[PBEsol] D022 TiAl₃ (No. 139): average DOS within approximately ±0.2 eV of the Fermi level = 0.440 states/eV per atom, mean carrier speed at the Fermi energy = 4.595 10⁵ m/s
[BEEF-vdW] orthorhombic Yb₂Co₃NiSi₄ (No. 21): average DOS within approximately ±0.2 eV of the Fermi level = 0.516 states/eV per atom
[r²SCAN] Mn3FeAl4 (P4/mmm), -4.5% uniaxial strain along [001], other dimensions held: average DOS within approximately ±0.2 eV of the Fermi level = 0.549 states/eV per atom, near-E_F spin polarization = -59.20 %, maximum spin magnetic moment on a single atom = 2.289 μ_B
[PBEsol] NbV4Rh5 (P4/mmm): average DOS within approximately ±0.2 eV of the Fermi level = 1.068 states/eV per atom
[PBEsol] orthorhombic Sr₂Fe₃O₅ (No. 65): average DOS within approximately ±0.2 eV of the Fermi level = 0.642 states/eV per atom, near-E_F spin polarization = -54.80 %, maximum spin magnetic moment on a single atom = 2.830 μ_B
[MS2] trigonal Mg₂Y₃Sn (No. 164): average DOS within approximately ±0.2 eV of the Fermi level = 0.633 states/eV per atom
[PBEsol+D3(BJ)] cubic NbOs₃ (No. 221): average DOS within approximately ±0.2 eV of the Fermi level = 1.015 states/eV per atom, mean carrier speed at the Fermi energy = 5.093 10⁵ m/s, Voigt–Reuss–Hill shear modulus = 196.5 GPa, Hill-averaged Young's modulus = 501.0 GPa, elastic stiffness c12 = 274.3 GPa, elastic stiffness c44 = 240.4 GPa
[r²SCAN] Pt2Pd2Co5 (C2/m): average DOS within approximately ±0.2 eV of the Fermi level = 0.761 states/eV per atom, near-E_F spin polarization = -69.96 %, maximum spin magnetic moment on a single atom = 2.174 μ_B
[PBEsol] rhombohedral Sc₂RuAlO₆ (No. 148): average DOS within approximately ±0.2 eV of the Fermi level = 0.573 states/eV per atom, near-E_F spin polarization = -94.35 %, maximum spin magnetic moment on a single atom = 0.734 μ_B
[HISS] hexagonal PuRhIn (No. 189) (remark: not the ground state): average DOS within approximately ±0.2 eV of the Fermi level = 0.542 states/eV per atom, near-E_F spin polarization = 11.07 %, maximum spin magnetic moment on a single atom = 4.884 μ_B
[OFR2] orthorhombic Zr₂S₃Se (No. 42), P = 8 GPa: average DOS within approximately ±0.2 eV of the Fermi level = 0.436 states/eV per atom
[WC] monoclinic NbAu₆Ag (No. 12), -2.4% [001] uniaxial strain: average DOS within approximately ±0.2 eV of the Fermi level = 0.461 states/eV per atom
[r²SCAN] trigonal TaWMo₂C₄ (No. 156), -1% equibiaxial strain in (0001): average DOS within approximately ±0.2 eV of the Fermi level = 0.326 states/eV per atom, total energy per atom referenced to zero strain = 5.417 meV atom⁻¹, average in-plane stress (σ_xx + σ_yy)/2 (tensile > 0) = -8.177 GPa
[PBEsol] tetragonal BaCuGa₃ (No. 107), +2.4% equibiaxial strain in (001): average DOS within approximately ±0.2 eV of the Fermi level = 0.442 states/eV per atom, total energy per atom referenced to zero strain = 6.137 meV atom⁻¹, average in-plane stress (σ_xx + σ_yy)/2 (tensile > 0) = 1.950 GPa
[PBEsol] orthorhombic VMoB (No. 63), in the unit cell of TaMoB: average DOS within approximately ±0.2 eV of the Fermi level = 0.501 states/eV per atom
[LDA] HgGaSe2 (I4/mcm): average DOS within approximately ±0.2 eV of the Fermi level = 0.437 states/eV per atom
[r²SCAN] orthorhombic Ta₄IrZn₃ (No. 47): average DOS within approximately ±0.2 eV of the Fermi level = 0.449 states/eV per atom, Voigt–Reuss–Hill shear modulus = 76.94 GPa, Hill-averaged Young's modulus = 204.0 GPa, ν (Hill average) = 0.326, polycrystalline longitudinal elastic wave velocity v_l = 4.510 km/s, polycrystalline transverse sound velocity = 2.293 km/s
[rMS-RPBEl] monoclinic NiAg₅In₄ (No. 12): average DOS within approximately ±0.2 eV of the Fermi level = 0.424 states/eV per atom
[mBEEF] orthorhombic CrMn₃Ni₂ (No. 38), P = 4 GPa: average DOS within approximately ±0.2 eV of the Fermi level = 1.231 states/eV per atom
[PBEsol] tetragonal CoNi (No. 129): average DOS within approximately ±0.2 eV of the Fermi level = 1.136 states/eV per atom, mean carrier speed at the Fermi energy = 2.877 10⁵ m/s, near-E_F spin polarization = -72.06 %, maximum spin magnetic moment on a single atom = 1.634 μ_B, spin-orbit-induced magnetic anisotropy energy (positive for an easy axis) = -0.027 meV atom⁻¹, magnetocrystalline anisotropy constant K (K > 0 for an easy axis) = -0.425 MJ/m³ [experiment: Co0.5Ni0.5 (alloy, Fm-3m): magnetic anisotropy constant -0.0108 MJ/m³ (293 K, K1; composition in %); CoNi (Fm-3m): ordered moment 1.8 μB (for Co, neutron diffraction)]
[PBEsol] TaMnNi6 (P4/mmm): average DOS within approximately ±0.2 eV of the Fermi level = 0.387 states/eV per atom, near-E_F spin polarization = 34.55 %, maximum spin magnetic moment on a single atom = 3.411 μ_B, spin-orbit-induced magnetic anisotropy energy (positive for an easy axis) = 0.004 meV atom⁻¹, magnetocrystalline anisotropy constant K (K > 0 for an easy axis) = 0.049 MJ/m³, orbital magnetic moment of the most magnetic element = 0.022 μ_B
[r²SCAN] tetragonal Y₃PdZn₂ (No. 123), +2.4% [001] uniaxial strain: average DOS within approximately ±0.2 eV of the Fermi level = 0.652 states/eV per atom, total energy per atom referenced to zero strain = 2.939 meV atom⁻¹, tension-positive uniaxial stress = 1.848 GPa
[r²SCAN] ScPtCu2 (P4/mmm): average DOS within approximately ±0.2 eV of the Fermi level = 0.585 states/eV per atom, mean carrier speed at the Fermi energy = 4.653 10⁵ m/s, Voigt–Reuss–Hill shear modulus = 39.31 GPa, Hill-averaged Young's modulus = 108.2 GPa, elastic stiffness c11 = 200.9 GPa, elastic stiffness c12 = 138.8 GPa
[PBEsol] Ni3Au (P63/mmc): average DOS within approximately ±0.2 eV of the Fermi level = 1.821 states/eV per atom, near-E_F spin polarization = -76.66 %, Voigt–Reuss–Hill shear modulus = 58.38 GPa, Hill-averaged Young's modulus = 160.2 GPa, elastic stiffness c11 = 297.3 GPa, elastic stiffness c12 = 181.2 GPa